Simulation summary

Crystal	Space group	System	Functional	Result
Hf$_{2}$Te$_{3}$	P6$_{3}$/mmc	(0001) face	r2SCAN+rVV10	vacuum work function 4.54 eV
Ag$_{2}$S$_{4}$SiZn	Pc	-	Slack's formula on r2SCAN+rVV10's elastic constants	κ$_{lat}$ at 300 K from Slack's equation 0.693 W/m-K